formula; system; method; remark; energy difference from the wurtzite phase, E − E_wurtzite [meV per formula unit]
GaN, layered hexagonal, buckling suppressed by constraint, Y dopant on 50% of cation sites; zero stress, one Ga₂₄Y₂₄N₄₈ special quasirandom structure (SQS); DFT (PBEsol); not checked against measurements; 124.3
Mg/Si co-doped zinc-blende AlN (12.5% Mg and 12.5% Si, as fractions of cation sites); zero stress, one Al₃₆Mg₆Si₆N₄₈ special quasirandom structure (SQS); r2SCAN+rVV10; not checked against measurements; 8.1